Computed values

| Crystal | Symmetry | Case | Functional | Remark | Result |
|---|---|---|---|---|---|
| orthorhombic Ga₄AlAs₅ | Imm2, orthorhombic | neutral missing As atom (VAs) (next to 2 Al and 2 Ga), 30-atom cell | PBE | doubtful | total spin magnetic moment of the cell 0.338 μ_B; largest on-site spin moment 0.088 μ_B |
| trigonal WSeTe | P3̄m1, trigonal | - | GLLB-SC | - | orientationally averaged effective hole mass (harmonic average) 1.131 m_0 |
| monoclinic TaWMoAs₃ | Pm, monoclinic | - | PBE | - | volume 16.9 Å³ per atom |
| hexagonal TaPbSe₂(112̄0) slab | P6̄m2, hexagonal | 6.8 Å film | PBEsol | - | work function 4.28 eV |
| rhombohedral CoPd(112̄0) slab | R3̄m, rhombohedral | 6.6 Å film | MACE-MPA-0 (machine-learned potential) | - | surface energy γ 1.66 J m⁻² |
| triclinic Ta₅NbC₃ | P1, triclinic | neutral Nb antisite on the C site (NbC) (next to 1 Nb and 5 Ta), 36-atom cell | r2SCAN | - | average outward displacement of the defect's nearest neighbors 0.290 Å; greatest distance moved by any host atom 0.661 Å |
| ScSbSeTe2 | Cm | - | PBE+D3(BJ) | - | calculated energy band gap 0.15 eV |
| triclinic SbAsP₂ | P1, triclinic | 2D sheet, 1 layer | HSEsol | doubtful | ionisation energy 4.18 eV |